Simulation summary

Ta3B4 (Immm), r2SCAN-optimized geometry with lattice parameters a < b < c by r2SCAN + Boltzmann transport with a constant mean free path (remark: not checked against measurements) → orbital contribution to the transverse MR ratio (3-axis avg., B·λ = 100 T·nm) 1.7 %, orbital contribution to the transverse MR ratio (3-axis avg., B·λ = 1000 T·nm) 39 %, orbital contribution to the longitudinal magnetoresistance at Bλ = 100 T nm, averaged over x, y and z 0.92 %, orbital contribution to the longitudinal magnetoresistance at Bλ = 1000 T nm, averaged over x, y and z 17 %
NHN* dissociation to NH* + N* at the (321) surface of molybdenum by RPBE//rev-vdW-DF2 (remark: not checked against measurements) → reaction energy at infinite separation of the adsorbed species -2.28 eV
isolated neutral Be–C atom pair, lowest state found, positive when the dipole vector (− to +) points toward C by scalar-relativistic r2SCAN → dipole moment at R = 0.25 Å -0.89 D, dipole moment at R = 0.3 Å -1.11 D, dipole moment at R = 0.35 Å -1.34 D, dipole moment at R = 0.4 Å -1.58 D, dipole moment at R = 0.45 Å -1.82 D, dipole moment at R = 0.5 Å -2.06 D
polar orthorhombic (Pca21) ZrO2 with Mo on 6.25% of the cation sites and compensating vacancies on 3.12% of the cation sites, stress-free, one quasi-random Zr29Mo2O64 cell by HSE (remark: not checked against measurements) → mean high-frequency relative permittivity 4.74
clean (010)-oriented NiSi surface (Pnma convention, b shorter than a and c), surface Ni atom (bonded to 4 Si, and to As of the adsorbate; 0.2 Å above the adsorbate-free surface's top heavy atom) beside intact adsorbed AsH3, at a coverage of 0.89/nm² by RPBE ΔSCF on r2SCAN+rVV10 geometries (remark: its lab check passed, but had no case like this; the thin slab distorts; the surface is metastable, as it has a lower form; its calibration, in a metal, may not carry over; at best metastable, as a reacted form is lower) → Ni 2p3/2 binding energy (referenced to the Fermi level, calibrated to one measured line) 853.15 eV
amorphous InZnO_x (In/Zn = 1/5), O atom (bonded to 2 In and 2 Zn; 3.03 Å from the defect) at an O vacancy holding one H (charge +1; as H on metal; the missing O was bonded to 3 In; nearest metals In at 2.1 Å, In at 2.2 Å, In at 2.9 Å, In at 3.5 Å and Zn at 3.6 Å) by LAK on r2SCAN geometries (remark: such values missed their lab check; a learned potential made the glass) → oxygen-17 quadrupolar coupling C_Q 0.70 MHz
H interstitial near the SiO2–Si(111) interface, on the a-SiO2 side, 0.1 Å from interface 2, bonds to Si: 2 at charge +1, 1 at charge -1 by HISS (remark: one site in one model; shallow levels aren't counted) → q(E_F = E_VBM), Si 1 e, defect charge state with the Fermi level at the Si conduction band edge -1 e
gas-phase ligand-exchange intermediate (reactants TiI4 + TiCl4, products TiClI3 + TiCl3I), singlet state, old and new bonds both present by ωB97X-D3(BJ) → separation of the titanium and iodine atoms between which the reaction forms a bond 2.70 Å, MBO(Ti–I) for the bond formed during the reaction 0.81
clean TiN(100) surface, reaction MoO2Cl2 → MoO2Cl* + Cl* at a full inhibitor layer of benzotriazole (bound by benzotriazole → C6H4N3* + ½ H2; 5.0 per nm²), slab cell with a surface area of 1.78 nm² by r2SCAN+rVV10 (remark: not checked against measurements; its electronic state is in doubt) → transition-state energy relative to the separated reactants 2.24 eV, transition-state energy relative to the adsorbed state 2.72 eV, increase in TS energy caused by the inhibitor, relative to the uninhibited surface, each at its best site 6.19 eV
gaseous WF4⁻, anion of: tungsten tetrafluoride by ωB97M-V//ωB97X-D3(BJ) → multiplicity of the electronic ground state 2
pristine Cu(111), C atom (bonded to H and 2 C; one of 2 alike) of intact adsorbed thiophene, at a coverage of 1.14/nm² by r2SCAN on r2SCAN+rVV10 geometries → initial-state Bader charge of C (no core hole) 0.02 e, C Bader charge (core-hole state, incl. hole charge) -1.25 e, adsorbate Bader electron gain in the core-hole state (overstates charge transfer) 0.70
anosovite-type Ta3N5, C at the N position, substitutional on Wyckoff letter c (multiplicity 4), tantalum coordination number 4, mean neighbour distance 2.14 Å by HSE (remark: an unsure finite-size correction; not checked against measurements) → E(−/5+) - E_VBM 1.26 eV, E_CBM - E(−/5+) 1.01 eV
β-Si3N4(0001) terminated by 6.0 NH2 and 6.0 NH per nm², after substitution of 4.0 NH2 per nm² by Cl, reaction NH2(surface) + HCl(g) → Cl(surface) + NH3(g), A = 1.50 nm² per surface cell by HSE06//r2SCAN+rVV10 (remark: not checked against measurements) → average reaction energy from zero to this coverage -0.40 eV, average ΔE of reaction over the coverage range from 2.0 per nm² to the present coverage -0.34 eV
Pt2B (P6_3/mmc), geometry optimized at the r²SCAN level by r²SCAN (remark: the lattice has imaginary phonons at 295 K in one or more functionals) → Fermi velocity averaged over the Fermi surface 6.27 ×10⁵ m/s
gas-phase reaction MoCl5(SH) → MoCl5 + SH by ωB97M(2)//PBE0-D3(BJ) (remark: not checked against measurements) → bond dissociation enthalpy at 298 K 91.5 kJ mol⁻¹
restructured, fluorinated β-Ga2O3(010) surface bearing terminal and bridging fluorine, after uptake of 4.4 HF molecules per nm², A = 1.37 nm² per surface cell by HSE06//r2SCAN+rVV10 (remark: a rebuilt layer, which a real surface needn't reach) → vacuum level shift relative to the unmodified surface, referenced to the electrostatic potential deep in the slab -1.33 eV
amorphous indium gallium zinc oxide with an atomic ratio of In:Ga:Zn = 1:1:2, Ga atom (bonded to 4 O at 1.81 to 1.90 Å), defect-free, melt-quenched sample 6 by r2SCAN with semicore states (remark: such values missed their lab check; a learned potential made the glass) → NQCC C_Q for Ga-71 -13.9 MHz
amorphous indium gallium zinc oxide with an atomic ratio of In:Ga:Zn = 5:1:6, non-defective by r²SCAN (remark: such values missed their lab check; a learned potential made the glass) → mean size of the quadrupole coupling C_Q of ⁶⁷Zn (highest of 4 quenched samples) 20.6 MHz, scatter (1σ) of the mean size of the quadrupole coupling C_Q of ⁶⁷Zn (over 4 quenched samples) 0.2 MHz, mean size of the quadrupole coupling C_Q of ⁷¹Ga (mean over 4 quenched samples) 17.6 MHz, mean size of the quadrupole coupling C_Q of ⁷¹Ga (lowest of 4 quenched samples) 15.9 MHz, mean size of the quadrupole coupling C_Q of ⁷¹Ga (highest of 4 quenched samples) 18.5 MHz, scatter (1σ) of the mean size of the quadrupole coupling C_Q of ⁷¹Ga (over 4 quenched samples) 1.2 MHz
SiH4* → SiH3* + H* on acac-precovered Rh(111) (1.9 acac/nm²), 1.57 nm² cell, acac: acetylacetonate by harmonic transition-state theory on rev-vdW-DF2 (remark: this method missed its lab check on clean surfaces' barriers; any barrier to entering the layer is left out; the saddle is mainly another motion than the bond's breaking) → log10 of the unblocked reaction probability per gas-surface encounter at 300 °C (no blocking by the layer) -0.3
non-crystalline Al2O3 with 7.2 surface OH groups per square nanometer, reaction [C4H10N]* + MoO2Cl2 → Cl* + [C4H10N]MoO2Cl* at a full inhibitor layer of butylamine (bound by BuNH2 + OH* → C4H10N* + H2O; 3.6 per nm²), less one molecule per cell,, slab cell with a surface area of 1.11 nm² by r2SCAN+rVV10 (remark: an unconfirmed saddle; one patch of a glass that a learned potential made; other bonds change too; the slab has a lower form) → net Bader charge of the reacting Al atom at the TS 2.58 e, net Bader charge of the reacting N atom at the TS -1.20 e, net Bader charge of the reacting Mo atom at the TS 2.49 e, net Bader charge of the reacting Cl atom at the TS -0.59 e
amorphous HfO2 with 6.7 F per nm², reaction F* + BuSH → SBu* + HF (BuSH = butanethiol), 1.19 nm² cell by ωB97M-V//r2SCAN+rVV10 (remark: r2SCAN+rVV10 missed its lab check on barriers; includes a rearrangement of the surface; one patch of a glass that a learned potential made; the slab has a lower form) → transition-state energy relative to the adsorbed state 1.33 eV
a free-standing (001) film of 3 cation layers cut from α-PbO2-type (Pbcn) GeO2, indexed on a 4.3 × 5.3 × 4.8 Å cell, bare by r2SCAN+rVV10 (remark: not checked against measurements) → bulk energy of the corresponding polymorph with respect to rutile (P42/mnm) 99.7 meV per cation
amorphous indium gallium zinc oxide with an atomic ratio of In:Ga:Zn = 2:3:1, O atom (bonded to 2 In and 2 Zn; 3.77 Å from the defect) at an O vacancy holding two H (charge +2; as one H on metal and a hydroxyl; the missing O was bonded to 2 In, 1 Ga and 1 Zn; nearest metals Ga at 1.8 Å, In at 2.2 Å, Zn at 2.5 Å, In at 2.5 Å and In at 3.6 Å) by HSE06 on r2SCAN geometries (remark: such values missed their lab check; a learned potential made the glass) → oxygen-17 quadrupolar coupling C_Q -1.54 MHz
vacancy-compensated Ni-doped Hf0.5Zr0.5O2 (monoclinic, P21/c) with 6.25% Ni on cation sites and 3.12% vacancies on O sites, no applied stress, one SQS realization with cell contents Hf15Zr15Ni2O62 by HSE (remark: not checked against measurements) → mean high-frequency relative permittivity 4.32